Calculated properties

| crystal | space group | case | theory | remark | result | experimental value |
|---|---|---|---|---|---|---|
| Au4CuZnGa2 | #123 | - | r²SCAN | - | N(E) within ~0.2 eV of E_F 0.267 states/eV per atom | - |
| Ni2CuIn4 | #166 | - | r²SCAN | - | N(E) within ~0.2 eV of E_F 0.503 states/eV per atom; Hill shear modulus 24.12 GPa; Hill-averaged Young's modulus 66.26 GPa; C11 116.8 GPa; C12 73.85 GPa; C13 74.15 GPa | - |
| VPt7 | Fm-3m | at 2 GPa | optPBE-vdW | - | N(E) within ~0.2 eV of E_F 1.502 states/eV per atom; spin polarization near the Fermi level 28.19 %; maximum spin magnetic moment on a single atom 1.525 μ_B | - |
| LaPtSn2 | P21/m | - | GGA-PBEsol | - | N(E) within ~0.2 eV of E_F 0.372 states/eV per atom | - |
| hydrogen chloride (HCl) | #221 | under 1.5 GPa | TASK | - | N(E) within ~0.2 eV of E_F 0.810 states/eV per atom; average v_F 4.251 10⁵ m/s | - |
| Ni2In3Bi | #42 | fixed Ag2In3Bi cell | GGA-PBEsol | - | N(E) within ~0.2 eV of E_F 0.662 states/eV per atom | - |
| Ba2IrO4 | #139 | fixed Sr2IrO4 cell | r2SCAN+D3(BJ) | doubtful: the cells may be in different spin or electronic states, so their differences needn't come from the stated change | N(E) within ~0.2 eV of E_F 0.421 states/eV per atom | - |
| Ti2FeN | #194 | - | HSE | - | N(E) within ~0.2 eV of E_F 0.246 states/eV per atom; spin polarization near the Fermi level 25.91 %; maximum spin magnetic moment on a single atom 2.337 μ_B | - |
| VPt3Zn2 | #123 | (001) in-plane biaxial strain of -0.8% | GGA-PBEsol | - | N(E) within ~0.2 eV of E_F 0.496 states/eV per atom; strain-induced change in total energy 1.797 meV atom⁻¹; average in-plane stress (tensile positive) -2.659 GPa | - |
| Fe2InSe2 | I4/mmm | - | revTPSS | - | N(E) within ~0.2 eV of E_F 0.426 states/eV per atom; spin polarization near the Fermi level 36.31 %; maximum spin magnetic moment on a single atom 2.681 μ_B | - |
| VRh3 | Pm-3m | - | r²SCAN | - | N(E) within ~0.2 eV of E_F 0.553 states/eV per atom; average v_F 5.120 10⁵ m/s; Hill shear modulus 169.1 GPa; Hill-averaged Young's modulus 422.2 GPa; C11 441.0 GPa; C12 198.7 GPa | - |
| Co3Ga | #221 | (001) in-plane biaxial strain of +1% | OFR2 | - | N(E) within ~0.2 eV of E_F 0.948 states/eV per atom; average v_F 2.173 10⁵ m/s; spin polarization near the Fermi level -80.28 %; maximum spin magnetic moment on a single atom 1.459 μ_B; strain-induced change in total energy 0.143 meV atom⁻¹; average in-plane stress (tensile positive) 0.714 GPa | - |
| TiZr2N | Immm | - | LDA | - | N(E) within ~0.2 eV of E_F 0.809 states/eV per atom; average v_F 2.807 10⁵ m/s | - |
| TaVSi2As2 | #99 | (110) in-plane biaxial strain of +2.4% | HSE | - | N(E) within ~0.2 eV of E_F 0.176 states/eV per atom; strain-induced change in total energy 21.53 meV atom⁻¹; average in-plane stress (tensile positive) 9.100 GPa | - |
| Al3As2Sb | Immm | - | HSE | - | N(E) within ~0.2 eV of E_F 0.249 states/eV per atom | - |
| HfPdP | #189 | - | r²SCAN | - | N(E) within ~0.2 eV of E_F 0.523 states/eV per atom | - |
| MoPt2Co | #63 | - | GGA-PBEsol | - | N(E) within ~0.2 eV of E_F 1.051 states/eV per atom; spin polarization near the Fermi level -30.60 %; maximum spin magnetic moment on a single atom 0.713 μ_B | - |
| Fe2Pd3Ni3 | #47 | - | HISS | doubtful: it relaxed to a cell whose proportions differ from the given one's by over 8% | N(E) within ~0.2 eV of E_F 0.240 states/eV per atom; spin polarization near the Fermi level -11.57 %; maximum spin magnetic moment on a single atom 3.637 μ_B | - |
| Nb3In | #123 | - | HISS | - | N(E) within ~0.2 eV of E_F 0.418 states/eV per atom; Hill shear modulus 70.57 GPa; Hill-averaged Young's modulus 185.0 GPa; C11 266.9 GPa; C12 131.5 GPa; C13 115.1 GPa | - |
| TiSi2-type titanium digermanide | - | (010) in-plane biaxial strain of +0.5% | r2SCAN+SOC | - | N(E) within ~0.2 eV of E_F 0.339 states/eV per atom; strain-induced change in total energy 0.907 meV atom⁻¹; average in-plane stress (tensile positive) 1.753 GPa | - |
| CoReS4 | #65 | - | GGA-PBEsol | - | N(E) within ~0.2 eV of E_F 0.871 states/eV per atom | - |
| Cu3AuSn6 | #166 | fixed Pd3AuSn6 cell | HSEsol | - | N(E) within ~0.2 eV of E_F 0.369 states/eV per atom | - |
| Cu7Ag | #187 | (10-10) in-plane biaxial strain of +1.5% | PBEsol+D3 | - | N(E) within ~0.2 eV of E_F 0.327 states/eV per atom | - |
| cobalt (Co) | #139 | - | optB88-vdW | - | N(E) within ~0.2 eV of E_F 1.323 states/eV per atom; average v_F 3.432 10⁵ m/s; spin polarization near the Fermi level -78.57 %; maximum spin magnetic moment on a single atom 1.709 μ_B | Co (phase not stated): ordered moment 1.71 μB (for Co, net of 3d and 4s parts, neutron diffraction) |
| LaTeSe2O | #129 | (001) in-plane biaxial strain of +1.5% | r2SCAN+rVV10 | - | N(E) within ~0.2 eV of E_F 0.164 states/eV per atom | - |
| Sm2Ir3PdSi4 | #115 | - | HSE | - | N(E) within ~0.2 eV of E_F 0.412 states/eV per atom; spin polarization near the Fermi level 9.19 %; maximum spin magnetic moment on a single atom 5.121 μ_B | - |
| CaPt2AlGa | #129 | - | GGA-PBEsol | - | N(E) within ~0.2 eV of E_F 0.397 states/eV per atom; Hill shear modulus 40.07 GPa; Hill-averaged Young's modulus 108.2 GPa; C11 145.8 GPa; C12 103.4 GPa; C13 99.71 GPa | - |
| ordered V3Al0.5Ga0.5 | #38 | - | BEEF-vdW | - | N(E) within ~0.2 eV of E_F 0.763 states/eV per atom | - |
| Fe4Ir2GaSn | #115 | fixed Fe4Ir2GaGe cell | HSEsol | - | N(E) within ~0.2 eV of E_F 0.266 states/eV per atom; spin polarization near the Fermi level 5.35 %; maximum spin magnetic moment on a single atom 3.274 μ_B | - |
| divanadium carbide (V2C) | #164 | - | LDA | - | N(E) within ~0.2 eV of E_F 0.549 states/eV per atom | - |
| YLu2Hg3 | #123 | - | WC+SOC | - | N(E) within ~0.2 eV of E_F 0.868 states/eV per atom | - |
| TaTi3 | #139 | - | OFR2 | - | N(E) within ~0.2 eV of E_F 1.507 states/eV per atom; average v_F 3.087 10⁵ m/s | - |